Calculated properties

bare Si0.5Ge0.5(100), with buckled dimers (p(2×2)), C atom (bonded to 2 O, and to Ge of the surface) of intact adsorbed CO2, coverage 0.82 per nm²; r2SCAN ΔSCF on r2SCAN+rVV10 geometries (remark: one random arrangement of the alloy; less sure, as electrons probably drifted into a level that the hole pulls down); core-level C 1s binding energy (from the vacuum level of the adsorbate-free surface, calibrated to one measured line): 292.01 eV
clean, distorted cubic TaN(100) surface, C atom (bonded to 3 H and C) of intact adsorbed Pt(MeCp)Me3, adsorbate coverage of 0.65 per nm²; r2SCAN ΔSCF on r2SCAN+rVV10 geometries (remark: its lab check passed, but had no case like this; the thin slab distorts; the surface is metastable, as it has a lower form; partly dissociated, with a bond stretched by over 18%; the slab is probably too thin, so it may be 0.4 eV off; the hole is probably overscreened in this small cell); core-level C 1s binding energy (from the Fermi level, calibrated to one measured line): 285.82 eV
α-cristobalite SiO2(101) with 4.9 Si-H per nm², C atom (in C5H9O2; bonded to H, O and 2 C) of reacted acetylacetone (enol) (turned into C5H9O2 (with H from the slab, on Si)), coverage 0.61 per nm²; HSE06 ΔSCF on r2SCAN+rVV10 geometries (remark: its lab check passed, but had no case like this; other products may be lower); core-level C 1s binding energy (from the vacuum level of the adsorbate-free surface, calibrated to one measured line): 292.05 eV
bare (001) surface of monoclinic HfO2, C atom (bonded to 3 F and C; C-F 1.33 to 1.36 Å, C-C 1.51 Å) of intact adsorbed hexafluoroacetylacetone (enol), adsorbate coverage of 0.95 per nm²; HSE06 ΔSCF on r2SCAN+rVV10 geometries (remark: its lab check passed, but had no case like this; the surface is metastable, as it has a lower form; at best metastable, as a reacted form is lower; a bond of the surface opens); core-level C 1s binding energy (from the vacuum level of the adsorbate-free surface, calibrated to one measured line): 298.22 eV
bare TiN (100) substrate, C atom (in CH3; bonded to 3 H, and to Ti of the surface) of the adsorbed product of the step AlMe2Cl → AlMeCl* + Me*, adsorbate coverage of 0.86 per nm²; RPBE ΔSCF on r2SCAN+rVV10 geometries (remark: its lab check passed, but had no case like this; the program warned about the relaxation's electronic state; the product may have lower forms); core-level C 1s binding energy (from the Fermi level, calibrated to one measured line): 282.93 eV
bare W(110), C atom (in C11H10Co2O5; bonded to O and Co, and to 3 W of the surface; one of 3 alike) of the adsorbed product of the step CCTBA → CO* + C11H10Co2O5* (CCTBA dissociates at its Co-C bond), coverage 0.88 per nm²; PBEsol ΔSCF on r2SCAN+rVV10 geometries (remark: its lab check passed, but had no case like this; the product may have lower forms); core-level C 1s binding energy (from the Fermi level, calibrated to one measured line): 285.02 eV
bare Mo(110), C atom (bonded to H and 2 C, and to Mo of the surface; C-C 1.47 Å, C-surface Mo 2.25 Å; one of 2 alike) of intact adsorbed (benzene)(1,3-cyclohexadiene)ruthenium, coverage 0.89 per nm²; PBEsol ΔSCF on r2SCAN+rVV10 geometries (remark: its lab check passed, but had no case like this; partly dissociated, with a bond stretched by over 18%); core-level C 1s binding energy (from the Fermi level, calibrated to one measured line): 283.91 eV
bare AlN (10-10) substrate, C atom (in C2H6N; bonded to 2 H and N, and to N of the surface) of reacted Sn(NMe2)4 (split into C4H12N2Sn (on Al and N), C2H6N (on Al and N) and C2H6N (on Al)), adsorbate coverage of 0.59 per nm²; HSE06 ΔSCF on r2SCAN+rVV10 geometries (remark: its lab check passed, but had no case like this; other products may be lower); core-level C 1s binding energy (from the vacuum level of the adsorbate-free surface, calibrated to one measured line): 291.76 eV